DFT results

[r2SCAN] KCuMgSiS4 [Pc], (010) surface: γ_surf = 0.21 J/m2
[r2SCAN] Ti2SnO5 [Cmcm], (110) surface: γ_surf = 0.22 J/m2